Calculated properties

Crystal	System	Method	Remark	Result
amorphous Al2O3 with 7.2 OH per nm²	surface Al atom (bonded to 4 O, and to N of the adsorbate; 1.7 Å below the adsorbate-free surface's top heavy atom) beside intact adsorbed Zr(NEtMe)4, coverage 0.45 per nm²	r2SCAN ΔSCF on r2SCAN+rVV10 geometries	its lab check passed, but had no case like this; one small patch, and a learned potential made the glass; the surface is metastable, as it has a lower form; at best metastable, as a reacted form is lower; a bond of the surface opens	core-level Al 2p3/2 binding-energy shift (relative to the substrate's own line) 0.35 eV; initial-state part of the Al 2p3/2 shift (relative to the substrate's own line) 0.45 eV; final-state (screening) part of the Al 2p3/2 shift (relative to the substrate's own line) -0.10 eV
AlN(0001), with three F for every four top Al atoms	surface Al atom (bonded to F and 3 N; 1.7 Å below the adsorbate-free surface's top heavy atom) beside intact adsorbed acetic acid, coverage 1.00 per nm²	HSE06 ΔSCF on r2SCAN+rVV10 geometries	its lab check passed, but had no case like this; the slab has an unscreened polarization field; the slab's own field lowers the top's lines by roughly 0.55 eV against the substrate's; a bond of the surface opens	core-level Al 2p3/2 binding-energy shift (relative to the substrate's own line) -0.29 eV